{"formula": "amorphous InGaZnO4 with a low mass density of 5.24 g cm⁻³", "case": "Ga atom (bonded to 4 O at 1.81 to 1.87 Å), pristine, quenched model 4", "xc": "DFT (r2SCAN)", "remark": "such values missed their lab check; a learned potential made the glass", "⁷¹Ga QCC (C_Q) [MHz]": -12.1, "electric-field-gradient (EFG) asymmetry η": 0.36}
{"formula": "a-In–Ga–Zn–O with cation ratio In:Ga:Zn = 5:1:6", "case": "12 O atoms (those within 4 Å of the defect) at an O vacancy (charge +2; the missing O was bonded to 2 In and 1 Ga; nearest metals In at 2.2 Å, Ga at 2.5 Å, Zn at 3.2 Å, Zn at 3.3 Å and In at 3.3 Å)", "xc": "DFT (r2SCAN)", "remark": "not checked against measurements; a learned potential made the glass; includes a lasting rearrangement of the glass; without the cell's charged background, about 0.2 eV higher per unit of positive charge", "initial-state contribution to the mean oxygen 1s binding-energy shift from the same atoms in the absence of the defect [eV]": -0.14}